First-principles data

According to r2SCAN+rVV10, the band of the Si-O stretch of OH bonded to Si (the 3rd highest in wavenumber of 3 such; one mode per cell) at the reacting site after the step (O)2Hf(NEtMe)2* + H2O → (O)2Hf(NEtMe)(OH)* + HNEtMe (earlier: Hf(NEtMe)4 binds at O-H and loses NEtMe as HNEtMe, then the grafted group loses NEtMe as HNEtMe to another O-H) on a-SiO2 terminated by OH at an areal density of 4.1 nm⁻² (cell area 1.5 nm²) (remark: one small patch, and a learned potential made the glass; the product may have lower forms) has an average bond length for the stretching mode of 1.637 Å, a bond-parallel Cartesian force constant k_∥ between the two bonded atoms of 24.9 eV/Å² and a weight of the assigned motion in the band of 67 %.